First-principles data

Compound, Symmetry, System, Theory, Result
WPt3, I4/mmm, "(100) face, 9.8 Å thick film", GGA-PBE, average nearest-neighbor distance ⟨dNN⟩ 2.693 Å; slab thickness between the outermost nuclei 7.844 Å; separation of the closest pair of atoms 2.609 Å
Co3NiSi4, R3, -, rev-vdW-DF2, density of states N(E) averaged over approximately EF ± 0.4 eV 0.338 states/eV per atom